{"compound": "InGaAs₂ (110) with a ZrGa₂ overlayer", "method": "r2SCAN meta-GGA", "interfacial energy [J m-2]": 0.66}
{"compound": "WGe2 on 6H-SiC(000-1)", "method": "r2SCAN meta-GGA", "interfacial energy [J m-2]": 2.10}
{"compound": "6H-SiC (0001) with a ScRh overlayer", "method": "r2SCAN meta-GGA", "interfacial energy [J m-2]": 1.61}
{"compound": "InP (100) with an Y₅Sn₃ overlayer", "method": "r2SCAN meta-GGA", "interfacial energy [J m-2]": -1.29}
{"compound": "InAlP₂ (001) with a ZrNi overlayer", "method": "r2SCAN meta-GGA", "interfacial energy [J m-2]": -0.80}
{"compound": "AlGaN₂ (0001̄) with a ZrNi₃ overlayer", "method": "r2SCAN meta-GGA", "interfacial energy [J m-2]": 2.09}
{"compound": "InP (100) with a Ni₅Ga₃ overlayer", "method": "r2SCAN meta-GGA", "interfacial energy [J m-2]": 0.74}
{"compound": "Ta2Co on GaN(000-1)", "method": "r2SCAN meta-GGA", "interfacial energy [J m-2]": 0.82}
{"compound": "Ta5Si3 on Si(001), with segregated Sc", "method": "r2SCAN meta-GGA", "interfacial energy [J m-2]": 1.15}
{"compound": "CdSe (0001̄) with a Tl overlayer", "method": "r2SCAN meta-GGA", "interfacial energy [J m-2]": -0.05}
{"compound": "YB12 on AlN(10-10)", "method": "r2SCAN meta-GGA", "interfacial energy [J m-2]": 2.74}
{"compound": "GaP (100) with a Ca overlayer", "method": "r2SCAN meta-GGA", "interfacial energy [J m-2]": -2.74}